single-layer Ga2Se3 with an α-In2Se3-type structure, at +2% biaxial strain, uniform polarization reversal at fixed lattice, starting with the fourfold metal below and sixfold above, s is the path length over all atoms | r²SCAN+rVV10 (remark: not checked against measurements) | V(top vacuum) − V(bottom vacuum) at s = 2.04 Å -0.17 V | V(top vacuum) − V(bottom vacuum) at s = 2.33 Å 0.00 V